Simulation summary

Within HISS, a (101) film of Ta3WMn2 (about 12 Å thick ({310} on the underlying cubic axes), with Co for the outermost Mn) is found to have a calculated band gap of 0.00 eV.
The (100) surface of AgAuCuSn in P21/m (10.2 Å film) was studied in HSE06, where its calculated band gap equals 0.00 eV.
Pt$_{2}$La$_{2}$Si$_{3}$Ge in Amm2, no. 38 was studied in PBEsol, where its calculated band gap equals 0.00 eV.
Be$_{2}$SrN$_{2}$ in I4/mcm, no. 140 was studied in r2SCAN, where its calculated band gap equals 2.34 eV.
Within HISS, a (11$\bar{2}$0)-oriented surface of Al$_{3}$NiCo$_{2}$ in P3m1, no. 156 (6.7 Å thick) is found to have a calculated band gap of 0.00 eV.
Within HSE06, a (110)-oriented surface of RuV$_{2}$Ta in F$\bar{4}$3m, no. 216 (6.5 Å thick) is found to have a calculated band gap of 0.00 eV.
Within HSE12, Ni$_{3}$Nb in R$\bar{3}$m, no. 166 is found to have a calculated band gap of 0.00 eV.
A (100) film of Rh2CoSe6 (about 9 Å thick (on the ordered crystal's own axes)) was studied in PBEsol, where its calculated band gap equals 0.00 eV.